With r²SCAN, we obtain for KBaScMoO<sub>6</sub>(21-30) surface (space group P6<sub>3</sub>mc) a surface energy per unit area of 0.61 J m⁻².
Calculations on the (10-12) surface of SrInGe4N7 (space group P63mc) with r²SCAN (remark: may be polar) yield a surface energy per unit area of 1.80 J m⁻².
Calculations on Ta<sub>8</sub>C<sub>7</sub>(100) surface (space group Fm-3m) with r²SCAN yield a surface energy per unit area of 1.80 J m⁻².
With r²SCAN+rVV10, we obtain for the (01-1) surface of ZrBr2 (space group P-1) a surface energy per unit area of 0.28 J m⁻².
With r²SCAN+rVV10, we obtain for InRh<sub>12</sub>Sb<sub>10</sub>Se<sub>13</sub>(10-11) surface (space group P3) a surface energy per unit area of 1.11 J m⁻².
Calculations on the (101) surface of In4Sb3Se (space group I-42m) with r²SCAN+rVV10 yield a surface energy per unit area of 0.39 J m⁻².
With r²SCAN+rVV10, we obtain for the (001) surface of Sr3PtBO2N (space group P4/nmm) a surface energy per unit area of 0.80 J m⁻².
Calculations on CuReO<sub>4</sub>(001) surface (space group Cmcm) with r²SCAN+U+rVV10 yield a surface energy per unit area of 0.42 J m⁻².
Calculations on SrCa<sub>2</sub>PSI(11-20) surface (space group P3m1) with r²SCAN yield a surface energy per unit area of 0.73 J m⁻².
With r²SCAN, we obtain for the (111) surface of ScVOs2 (space group Fm-3m) a surface energy per unit area of 3.03 J m⁻².
Calculations on Sb<sub>25</sub>Te<sub>12</sub>(0001) surface (space group P-3m1) with r²SCAN+D4 yield a surface energy per unit area of 0.20 J m⁻².
With GGA-PBEsol, we obtain for Zr<sub>4</sub>Ni<sub>3</sub>Ge(112) surface (space group Pmm2) (spin polarisation off) a surface energy per unit area of 1.93 J m⁻².
Calculations on the (112) surface of RbSiF5 (space group C2) with r²SCAN+rVV10 yield a surface energy per unit area of 0.15 J m⁻².
With r²SCAN, we obtain for CoNi<sub>3</sub>As<sub>8</sub>(10-11) surface (space group R-3) (spin polarisation off) a surface energy per unit area of 0.94 J m⁻².
With r²SCAN, we obtain for the (011) surface of ThTcGaH2 (space group Cmcm) a surface energy per unit area of 1.30 J m⁻².
With r²SCAN+U+rVV10, we obtain for the (211) surface of BiCu2O4 (space group I41/a) (remark: may be polar) a surface energy per unit area of 1.12 J m⁻².